DFT results

At the r2SCAN level, Pu2Pd2In (P4/mbm) shows a volume per atom of 23 Å^3/atom.
According to r2SCAN, Ho2Ni2In (P4/mbm) has an electric field gradient Vzz at Ni of 6.73 ×10²¹ V/m², an EFG asymmetry (Ni) of 0.11, an unsigned quadrupole coupling constant (QCC) of Ni of 26.4 MHz, a highest NQR transition frequency for Ni of 13.2 MHz, an electric field gradient Vzz at In of 9.51 ×10²¹ V/m² and an EFG asymmetry (In) of 0.00.
According to r2SCAN, NbRh₂Zr₃ (No. 123) has an electric field gradient Vzz at Nb of 9.97 ×10²¹ V/m², an EFG asymmetry (Nb) of 0.00, an unsigned quadrupole coupling constant (QCC) of Nb of 77.1 MHz, a highest NQR transition frequency for Nb of 12.9 MHz, an electric field gradient Vzz at Rh of -5.91 ×10²¹ V/m² and an EFG asymmetry (Rh) of 0.00.
At the r2SCAN+rVV10 level, La2Sn3Bi3 (Pmmm) shows an average Bader volume of La of 23.4 Å^3, an average Bader volume of Sn of 29.7 Å^3 and an average Bader volume of Bi of 32.4 Å^3.
At the r2SCAN level, VW (No. 221) shows a reflectance at 450 nm of 55 %, a reflectance at 550 nm of 56 %, a reflectance at 633 nm of 56 % and a reflectance at 650 nm of 55 %.
At the r2SCAN+rVV10 level, Pb2Cu(OH)4Cl2 (P4mm) shows a shear modulus of elasticity of 17.8 GPa, a Young modulus of 46.7 GPa, a Poisson's ratio of 0.31, a ρ of 5.51 g/cc, an inverse volume compressibility of 39.3 GPa and an elastic anisotropy index Aᵁ of 1.1. When it is measured, the density is 5.42 g/cm³ (diaboleite, single crystal, microbalance).
At the r2SCAN level, Ho₂O₇Ru₂ (No. 227) shows a mean atoms-in-molecules (AIM) charge on Ho of 2.23 e, a mean atoms-in-molecules (AIM) charge on Ru of 1.90 e and a mean atoms-in-molecules (AIM) charge on O of -1.18 e.
According to r2SCAN, Ba₂Ga₂Rh (No. 12) has a D(EF) of 0.62 per eV per atom.
At the r2SCAN level, Al₃Au₄InLa₂ (No. 115) shows an electric field gradient Vzz at La of 6.13 ×10²¹ V/m², an EFG asymmetry (La) of 0.12, an unsigned quadrupole coupling constant (QCC) of La of 30.5 MHz, a highest NQR transition frequency for La of 6.53 MHz, an electric field gradient Vzz at In of -4.12 ×10²¹ V/m² and an EFG asymmetry (In) of 0.00.
According to r2SCAN + SOC, Fe₄Si₃Ti (No. 123) has a spin-orbit-induced spin splitting in the valence band of 0.00 meV, a valence-band linear Rashba/Dresselhaus spin-splitting coefficient of 0.00 eV Å, a spin-splitting energy ΔE (CB) of 0.00 meV and a spin-splitting coefficient αCB of 0.00 eV Å.
At the r2SCAN level, Ga14AlSn (P4/mmm) shows a distance between nearest gallium atoms of 2.81 angstrom, a closest Ga–Al contact distance of 2.88 angstrom and a closest Ga–Sn contact distance of 2.88 angstrom.
According to r2SCAN, CaCu₂MgSi₂ (No. 164) has a λ at the reflectance dip of 620 nm and a minimum reflectance of the dip of 31 %.
According to r2SCAN+rVV10, Br₆CdKY (No. 163) has a hole effective mass mh* in the (001) plane of 4.7 m0 and a c-axis hole mass mh,c of 9.6 m0.
According to r2SCAN+rVV10 shifted to the HSE06 gap, Cd₂GeTe₄ (No. 82) has an ordinary refractive index at 589 nm of 3.92 and a refractive index nc at 589 nm of 4.15.
According to r2SCAN+rVV10, CdClSe (No. 10) has an average Bader volume of Cd of 19.8 Å^3, an average Bader volume of Se of 30.3 Å^3 and an average Bader volume of Cl of 31.1 Å^3.
According to r2SCAN, Li₂S₆Sc₂Ti (No. 12) has an average Bader volume of Li of 3.7 Å^3, an average Bader volume of Sc of 9.8 Å^3, an average Bader volume of Ti of 8.9 Å^3 and an average Bader volume of S of 28.6 Å^3.